DFT (r2SCAN) run on hydrogen interstitial defect in a-In-Sb-O, In/Sb = 5/1, charge -1, as a hydroxyl whose O is bonded to In at 2.19 Å, In at 2.21 Å, with the next O 1.85 Å from H (remark: a learned potential made the glass; this method's wavenumbers just missed their lab check) finished: harmonic vibrational frequency of the O-H stretch = 3448 cm^-1, interatomic distance of the O–H bond = 0.979 Å, H Bader charge = 0.58 e
DFT (r2SCAN) run on H interstitial in amorphous In-Sn-Zn-O (In:Sn:Zn = 1:1:1), charge +1, as a hydroxyl whose O is bonded to Zn at 1.99 Å, Sn at 2.08 Å, Zn at 2.28 Å, with the next O 1.56 Å from H (remark: a learned potential made the glass; this method's wavenumbers just missed their lab check) finished: harmonic vibrational frequency of the O-H stretch = 2695 cm^-1, interatomic distance of the O–H bond = 1.017 Å, H Bader charge = 0.62 e
DFT (r2SCAN) run on hydrogen interstitial defect in a-In-Sn-O, In/Sn = 9/1, charge -1, as a hydroxyl whose O is bonded to In at 2.20 Å, In at 2.22 Å, In at 2.42 Å, with the next O 2.65 Å from H (remark: a learned potential made the glass; this method's wavenumbers just missed their lab check) finished: harmonic vibrational frequency of the O-H stretch = 3574 cm^-1, interatomic distance of the O–H bond = 0.972 Å, H Bader charge = 0.53 e
DFT (r2SCAN) run on hydrogen interstitial defect in a-In-Si-O, In/Si = 14/1, charge -1, as a hydroxyl whose O is bonded to In at 2.21 Å, In at 2.31 Å, with the next O 1.51 Å from H (remark: a learned potential made the glass; this method's wavenumbers just missed their lab check) finished: harmonic vibrational frequency of the O-H stretch = 2699 cm^-1, interatomic distance of the O–H bond = 1.015 Å, H Bader charge = 0.61 e